Calculated properties

* InHBr [C2/m], (001) surface, 13.4 Å film: TM (remark: doubtful: it includes the strain energy of another functional's geometry) specific surface energy 0.12 J m⁻²
* Hf₆PtBi [Pm3̄, #200], neutral Bi-on-Hf antisite defect (Bi_Hf), 32-atom host supercell, chemical potentials taken from the elemental phases: GGA-PBEsol defect formation energy 0.88 eV
* GaAlBi2 [R3m], neutral Bi vacancy (next to 3 Al and 1 Ga), 28-atom cell: r2SCAN meta-GGA density of states within about 0.4 eV of the Fermi energy 0.347 states/eV per atom
* ZrMoSi [Pnma, #62]: GGA-PBEsol average volume per atom 16.5 Å³ per atom
* MnAu₃, (0001)-cut slab, approx. thickness 9 Å, Cu instead of the outermost Au: GGA-PBEsol largest atomic spin magnetic moment 4.231 Bohr magnetons
* 6H-perovskite Ba₃LaRu₂O₉, N replacing O (N_O) (6-fold site), 1 in every 18 substituted: r2SCAN meta-GGA cell parameter a 5.961 angstrom, cell length c 15.08 angstrom, mean dopant–neighbour distance over the 2 closest atoms 1.908 angstrom, change in average atomic volume 1.112 %
* Mg₄Rh₂SnGe [P6̄m2, #187], (112̄0) facet, 4.4-Å-thick slab: GGA-PBEsol work function Φ 3.93 eV
* Ta₂W₄Mo [Cm, #8], (010) facet, 6.7-Å-thick slab: vdW-DF-C09 (remark: doubtful: it includes the strain energy of another functional's geometry) specific surface energy 3.78 J m⁻²
* IrCo [P3̄m1, #164], (101̄0) facet, 6.9-Å-thick slab: HISS (remark: doubtful) work function Φ 4.97 eV
* ZnAg₂SiS₄ [Fmm2, #42]: B1WC median photon energy of the optical transitions 7.058 eV
* iron digermanide (FeGe₂), (100)-cut slab, ≈9-Å-thick layer: r2SCAN meta-GGA magnetization M 0.64 Bohr magnetons per atom
* MnAgAl₂ [P4/mmm, #123], Fe replacing Mn (Fe_Mn), 1 in every 8 substituted: HSE06 hybrid DFT density of states within about 0.4 eV of the Fermi energy 0.258 states/eV per atom, spin polarization P close to the Fermi level -1.16 %, net μ_spin per cell 26.3 Bohr magnetons, largest atomic spin magnetic moment 3.756 Bohr magnetons
* zinc telluride (ZnTe) [P3̄m1, #164], neutral Zn-on-Te antisite defect (Zn_Te), supercell of 36 atoms, under zinc-rich conditions: HSE06+D3(BJ) (remark: doubtful: it includes the strain energy of another functional's geometry) defect formation energy 3.29 eV
* CsPbI3 [Cmcm], (110) surface, 9.0 Å film: HSE12s theoretical E_gap 3.19 eV
* Cs₂BaSn₂S₄ [C2/m, #12], (010) facet, 8.3-Å-thick slab: HISS theoretical E_gap 2.28 eV
* Sc3CoCu2 [Cmmm], (010) surface, 6.7 Å film: GGA-PBEsol density of states within about 0.2 eV of the Fermi energy 0.739 states/eV per atom, spin polarization P close to the Fermi level -1.50 %
* ZrTiPd [I4mm, #107], (110) facet, 11.2-Å-thick slab: r2SCAN meta-GGA mean nearest-neighbour distance 2.691 angstrom, film thickness measured between the outermost atomic centers 8.934 angstrom, shortest nearest-neighbor distance 2.539 angstrom
* K₅SrNa₂Ag₄As₄ [P1, #1], near configuration: r2SCAN meta-GGA (remark: doubtful: the reference from which the result counts may be unsound) energy of the pair relative to the two isolated defects -0.138 eV
* calciotantite (CaTa₄O₁₁), Zr replacing Ta (Zr_Ta) (site 2 of 2), 1 in every 8 substituted: GGA-PBEsol (remark: doubtful) net μ_spin per cell 0.252 Bohr magnetons, largest atomic spin magnetic moment 0.022 Bohr magnetons
* PdAu₃ [P6₃/mmc, #194], Co replacing Pd (Co_Pd), 1 in every 6 substituted: HSE06 hybrid DFT (remark: doubtful) substitutional energy 0.09 eV
* IrBiS [Pca2₁, #29], (100) facet, 12.3-Å-thick slab: HISS+SOC ionization potential (IP) 5.00 eV
* MgNiSi₃ [C2/m, #12], Fe replacing Ni (Fe_Ni), 1 in every 10 substituted: rMS-RPBEl density of states within about 0.4 eV of the Fermi energy 0.266 states/eV per atom
* CdSnSb2 [I-42d]: PET-MAD-S 1.6 (machine-learned potential) elastic tensor component C44 25.34 GPa, Poisson's ratio (Voigt–Reuss–Hill average) 0.304, polycrystalline longitudinal elastic wave velocity v_l 3.463 km/s, polycrystalline shear wave velocity 1.836 km/s, Debye temperature from elastic wave velocities 187.0 K
* SrAsF [Cmcm, #63]: PBEsol+D3(BJ) density of states within about 0.4 eV of the Fermi energy 0.165 states/eV per atom